With DFT (PBEsol), we obtain for GaInCu2S4 [I-4, no. 82] (remark: without LO-TO splitting) an ω_max(Γ) of 402 1/cm.
Calculations on Sc2OS2 [Cmc21, no. 36] with HSE06+D3(BJ) (remark: without LO-TO splitting) yield an ω_max(Γ) of 511 1/cm.